First-principles data

amorphous InGaZnO$_{4}$ containing an O_i defect, at a site where it rests at charge 0 as a peroxide ion, with O bonded to Ga at 1.88 Å, Zn at 2.07 Å, and O bonded to Zn at 2.00 Å, Zn at 2.22 Å / r2SCAN (remark: a learned potential made the glass; not checked against measurements, and a related check on crystals missed; a single hole may be bound too weakly; one site in one model; includes a lasting rearrangement of the glass; a lower form of another sort isn't counted) / transition level below conduction band (0/-1) 0.88 eV / transition level above valence band (0/-1) 0.56 eV / transition level above valence band (-1/-2) 0.29 eV
O$_{2}$ interstitial in amorphous Ga-Zn oxide with a cation ratio of Ga:Zn = 5:1, at a site beside a void where it rests at charge 0 as a triplet O2 molecule, with O bonded to no metal, and O bonded to no metal / DD-PBE0 (remark: a learned potential made the glass; not checked against measurements, and a related check on crystals missed; one site in one model) / transition level below conduction band (0/-2) 1.57 eV / transition level below conduction band (0/-1) 1.76 eV
F_O in amorphous In-Zn oxide (In:Zn = 1:3), at an O site originally bonded to Zn at 1.99 Å, Zn at 2.02 Å, In at 2.13 Å, In at 2.30 Å / r2SCAN (remark: a learned potential made the glass; not checked against measurements; one site in one model; one of its charges may have a lower form; includes a lasting rearrangement of the glass; in a larger cell the conduction band may take its electrons) / transition level below conduction band (+1/-1) -1.30 eV
O interstitial in amorphous In-Zn-O (In:Zn = 1:1), at a site where it rests at charge 0 as a peroxide ion, with O bonded to Zn at 1.99 Å, Zn at 2.16 Å, In at 2.21 Å, and O bonded to Zn at 2.12 Å, Zn at 2.19 Å, In at 2.30 Å / HSE06 (relaxed in HSE06) (remark: a learned potential made the glass; not checked against measurements, and a related check on crystals missed; the RPA puts such levels lower in energy; one site in one model; includes a lasting rearrangement of the glass) / transition level below conduction band (0/-2) 0.73 eV